First-principles data

When tetragonal TiPtAu intermetallic [P4/nmm, tetragonal] is calculated with LDA, the mean atomic volume is 15.5 Å^3/atom. We ran LDA on monoclinic Ag₂Sc₂SSe₃ [C2, monoclinic] (remark: doubtful: it includes the strain energy of another functional's geometry) and found that its E_form is -0.95 eV per atom. We ran PBEsol on orthorhombic CdPtAgAu₅ intermetallic [Immm, orthorhombic] and found that its mean density of states in a window of roughly ±0.4 eV centred on EF is 0.325 states/eV per atom, its GH is 32.93 GPa, its isotropic Young's modulus in the Voigt–Reuss–Hill (VRH) scheme is 92.68 GPa, its frequency of the highest optical mode at Γ in the computed cell is 172.3 cm^-1, its mixing enthalpy with respect to I4/mmm Pt₂AgAu₅ and I4/mmm Cd₂AgAu₅ is -4.615 meV atom⁻¹ and its VRH Poisson's ratio is 0.407. We ran r2SCAN on rhombohedral Sc₆TeS₁₂ [R3̄, rhombohedral] and found that its mean atomic volume is 20.9 Å^3/atom. When tetragonal SrGaBS₄ [P4/nbm, tetragonal] is calculated with MACE-MPA-0 (machine-learned potential) (remark: without LO-TO splitting), the ω_max(Γ) is 595 cm^-1. We ran r2SCAN on rhombohedral Zr₂ZnC (zirconium zinc carbide) [R3̄m, rhombohedral] and found that its ρ_calc is 6.465 g/cm3, its nearest-neighbor distance averaged over all atoms is 2.461 Å, its a-axis lattice constant is 3.323 Å, its c lattice constant is 20.94 Å and its average Zn-site bond length (12 nearest neighbors) is 3.124 Å. When BeCdGe2Bi4 [I-4] is calculated with PET-OMat-S (machine-learned potential), the mean atomic volume is 32.7 Å^3/atom. We ran r2SCAN on B2 TiRu (under +6.75% shear between [001] and [110]) and found that its mean density of states in a window of roughly ±0.2 eV centred on EF is 0.228 states/eV per atom, its Fermi-surface average of vF is 7.426 10⁵ m/s, its elastic strain energy is 18.85 meV atom⁻¹ and its τ is 6.282 GPa. We ran HSE06 on TiCoPtCu [F-43m] and found that its E_form is -0.34 eV per atom. When Cd3Zn2STe4 [Cm] is calculated with vdW-DF3-opt2, the hole conductivity effective mass (directional harmonic mean) is 0.150 m₀. When trigonal ZrVBr₆ (zirconium vanadium bromide) [P3̄1m, trigonal] (external pressure of 3 GPa) is calculated with HISS, the calculated band gap is 2.93 eV. When cubic MgTlBi intermetallic [F4̄3m, cubic] is calculated with PET-OMat-S (machine-learned potential), the E_form is -0.09 eV per atom. We ran r2SCAN on hexagonal InGaO₃ [P6₃/mmc, hexagonal] (remark: without LO-TO splitting) and found that its ω_max(Γ) is 674 cm^-1. We ran LDA on trigonal CaScAg₂Pb₂ intermetallic [P3̄m1, trigonal] (cell parameters taken from CaScCu₂Pb₂) and found that its calculated band gap is 0.00 eV. When orthorhombic TiRuGa intermetallic [Imma, orthorhombic] is calculated with PET-OMat-S (machine-learned potential) (remark: without LO-TO splitting), the ω_max(Γ) is 372 cm^-1. When tetragonal MgHfGa₂ intermetallic [P4/mmm, tetragonal] is calculated with vdW-DF-C09 (remark: without LO-TO splitting), the ω_max(Γ) is 305 cm^-1. We ran r2SCAN+SOC on orthorhombic CaGaSi (calcium gallium silicide) [Pmmm, orthorhombic] and found that its E_form is -0.53 eV per atom. We ran r2SCAN+D3(BJ)+SOC on orthorhombic TaNb₂Mo₃ intermetallic [Cmmm, orthorhombic] and found that its mean atomic volume is 16.4 Å^3/atom. When ScBiO4 [P2/c] is calculated with LDA (remark: doubtful), the hole conductivity effective mass (directional harmonic mean) is 2.152 m₀. We ran LDA (VWN) on tetragonal GaAl₂As₂Sb [I4̄m2, tetragonal] and found that its calculated band gap is 0.77 eV. We ran r2SCAN on orthorhombic MgHgTe₂ (magnesium mercury telluride) [Pmn2₁, orthorhombic] (cell parameters taken from MgCdTe₂) and found that its nearest-neighbor distance averaged over all atoms is 2.808 Å and its average Hg-site bond length (4 nearest neighbors) is 2.844 Å. When tetragonal CsRbF₂ (cesium rubidium fluoride) [P4/mmm, tetragonal] is calculated with LDA, the calculated direct gap Eg,dir is 5.889 eV. When monoclinic SrCa₂PbTeSe₃ [Pm, monoclinic] is calculated with G0W0+BSE, the refractive index at λ = 589 nm from the Bethe–Salpeter equation is 2.862. When trigonal SrLaAg₂Si₂ (strontium lanthanum silver silicide) [P3̄m1, trigonal] is calculated with vdW-DF-cx, the mean atomic volume is 23.8 Å^3/atom. When orthorhombic Na₄Au₂PAs [Amm2, orthorhombic] is calculated with evGW0@r2SCAN, the calculated band gap is 0.66 eV. We ran r2SCAN+SOC on orthorhombic MoW₃ intermetallic [Immm, orthorhombic] and found that its mean density of states in a window of roughly ±0.2 eV centred on EF is 0.422 states/eV per atom and its Fermi-surface average of vF is 7.241 10⁵ m/s. When rhombohedral In₃Al₂SbAs₄ [R3m, rhombohedral] is calculated with r2SCAN, the E_form is -0.39 eV per atom. We ran HSE06 on orthorhombic Sr₂GaSi (strontium gallium silicide) [Amm2, orthorhombic] and found that its calculated band gap is 0.00 eV. We ran PBEsol on MoSi2-type Ti₂Pd [I4/mmm, tetragonal] (+1.5% biaxial strain parallel to (110)) and found that its mean density of states in a window of roughly ±0.2 eV centred on EF is 0.644 states/eV per atom, its Fermi-surface average of vF is 4.049 10⁵ m/s, its elastic strain energy is 5.265 meV atom⁻¹ and its ⟨σ∥⟩ (tension positive) is 3.464 GPa. When orthorhombic In₅NP₄ [Imm2, orthorhombic] is calculated with PBEsol, the E_form is -0.10 eV per atom. We ran HSE06 on monoclinic lanthanum disulfide [C2/m, monoclinic] and found that its calculated band gap is 2.76 eV. When Rb4Li2BiSb [Amm2] is calculated with r2SCAN+rVV10 (remark: doubtful), the hole conductivity effective mass (directional harmonic mean) is 2.571 m₀.